* SnVS4 [Imma, orthorhombic]: r2SCAN net spin moment 0.2 μB per atom
* Co2WTiSi4 [P2/m, monoclinic]: PBEsol net spin moment 0.0 μB per atom
* ZnTi2Zr3, (110) film, about 9 Å thick, with Hf for the outermost Ti: PBEsol (remark: doubtful) net spin moment 0.1 μB per atom
* Co2NbMg [Fm-3m, cubic]: r2SCAN+rVV10 net spin moment 0.3 μB per atom
* α-VSr2O4 [I4/mmm, tetragonal]: HSE06 net spin moment 0.1 μB per atom
* Co3Mo [Pmmn, orthorhombic]: MS0 net spin moment 0.6 μB per atom
* CrPdO4 [I41md, tetragonal], (110)-oriented surface, 8.9 Å film: LDA net spin moment 0.1 μB per atom
* AgMnSe2 [P-3m1]: HSE12 net spin moment 1.0 μB per atom
* Ni4PtCo4 [I4/mmm, tetragonal]: r2SCAN+rVV10 net spin moment 1.2 μB per atom
* RhNiCo2Ru2 [Pmm2, orthorhombic]: optPBE-vdW net spin moment 0.6 μB per atom
* GdRbTe4 [P4/nbm, tetragonal], (100)-oriented surface, 10.1 Å film: HSE06 net spin moment 1.2 μB per atom
* Al3Ni3Fe2 [Amm2, orthorhombic]: LDA net spin moment 0.4 μB per atom
* VSe2 [Cmce], sheet, 4 layers: rVV10 net spin moment 0.3 μB per atom
* GaZnFe4 [C2/m, monoclinic], (100)-oriented surface, 10.5 Å film: PBEsol net spin moment 1.6 μB per atom
* Cu3Au2Ni4 [C2/m, monoclinic]: PBEsol net spin moment 0.1 μB per atom
* NiAgO2 [C2/c, monoclinic], (001)-oriented surface, 5.0 Å film: LDA net spin moment 0.2 μB per atom